Computed values

According to a learned potential, which relaxed it where DFT didn't, LaScON (R3m, rhombohedral) has a MLIP-relaxed volume of 13.87 A^3/atom, a formation energy (MLIP relaxation, no DFT) of -2.477 eV per atom and a distance to the convex hull for the structure optimised solely with a machine-learnt potential of 148 meV atom⁻¹.